Calculations on a substitutional silicon impurity at the zinc site in MgZnSe2 in P-4m2, tetragonal (alloy with an ordered atomic arrangement) with HSE06 hybrid DFT (remark: a further charge may be stable) yield a most positive stable charge state of 2 e and a lowest value of q among the stable charge states of 0.00 e.

Calculations on CoAl in Pm-3m, cubic (pure shear stress on the (123) plane in the [-1-11] direction) with r2SCAN meta-GGA yield a ΔV/V_0 at shear strain γ = 21% of 1.8 %, a ΔV/V_0 at shear strain γ = 24.5% of 2.2 %, a ΔV/V_0 at shear strain γ = 28% of 2.6 %, a ΔV/V_0 at shear strain γ = 31.5% of 3.0 % and a ΔV/V_0 at shear strain γ = 35% of 3.3 %.

Calculations on the band of the Hf-N stretch of NH2 bonded to Hf (one mode per cell) at the reacting site before the step N-HfCl2(NH2)* + NH3 → N-HfCl(NH2)2* + HCl (earlier: HfCl4 binds at N-H and loses Cl as HCl, then NH3 replaces the grafted group's Cl with NH2, releasing HCl) on β-Si3N4(0001) with 6.0 NH2 and 6.0 NH per nm² (1.5 nm² cell) with GGA-PBEsol (remark: not checked against measurements; less sure, as it couples to atoms that were held) yield a surface-normal component of the infrared intensity per cell of 2.1 km/mol.

Calculations on the reaction Ti(N(CH3)2)4* → Ti(CH3NCH2)(N(CH3)2)3* + H* on Si-terminated C54-TiSi2(111) precovered with 5.5 I per nm² (A = 1.82 nm²) with r²SCAN+rVV10//rev-vdW-DF2 (remark: the same calculation in rev-vdW-DF2 missed its lab check on clean surfaces' barriers; the barrier may be too high, as the path starts above the reactants' lowest state; any barrier to entering the layer is left out) yield a transition-state energy relative to the gas-phase reactant of -0.13 eV.

Calculations on substitutional bismuth adjacent to substitutional sulfur in diamond-cubic Ge (at the measured lattice, charge +1, atom: S with 3 Ge at 2.40 Å, part of the defect) with r2SCAN meta-GGA yield a S Bader charge q (ground state) of -0.81 e.

With transition-state theory on r²SCAN+rVV10, we obtain for the etch step (*NH)(*O)SiF2 + HF(g) → (*NH)SiF3 + *OH (HF breaking the Si-O back bond, with a neighbouring group of the surface as the proton's relay; once the site has reacted with 1 HF) on Si2N2O (amorphous, surface groups per nm²: 1.7 NH2, 3.4 OH, 3.4 NH) (reactive Si, pre-reaction bond lengths F 1.58, F 1.60, O 1.62, N 1.68 Å, 1.62 Å bond broken, 1.18 nm² supercell) (remark: this method missed its lab check on barriers; a higher saddle may lie on the way; its edge-sharing tetrahedra may be unusually reactive; one patch of a glass that a learned potential made; one site of one small amorphous model; the surface is metastable, as it has a lower form) a log10 of the rate of passage through the TS in s⁻¹ per free site from the gas-phase reactant at 1 Torr and 250 °C of 1.1, a log10 of the rate of passage through the TS in s⁻¹ per free site from the gas-phase reactant at 1 Torr and 600 °C of 1.4, a log10(k/s⁻¹) for barrier crossing from the adsorbed state at 25 °C of -6.1, a log10(k/s⁻¹) for barrier crossing from the adsorbed state at 250 °C of 1.7 and a log10(k/s⁻¹) for barrier crossing from the adsorbed state at 600 °C of 5.8.

With r²SCAN+rVV10, we obtain for the band of the C-H stretch of CH3 bonded to N (mixed with the antisymmetric C-H stretch of CH3 bonded to N; the higher in wavenumber of 2 such; 3 modes per cell) at the reacting site after the step Ti(NMe2)4 → Ti(NMe2)3* + NMe2* on pristine Ir(111) slab (simulation cell of 1.0 nm²) (remark: such values missed their lab check in r2SCAN+rVV10; the product may have lower forms) a lower end of the band's harmonic frequency range of 2987 1/cm and a harmonic vibrational frequency of the band's highest mode of 2994 1/cm.

With rev-vdW-DF2, we obtain for an ordered monolayer of the phosphonic acid C11H23O3P (R-PO(OH)2 → RPO3H* + ½ H2, R = undec-10-enyl) on pristine (111) facet of Ag (remark: this kind of calculation missed its lab check) a molecular areal density of lowest energy per molecule (candidates 3.47, 3.97 and 4.63) of 3.97 molecules/nm².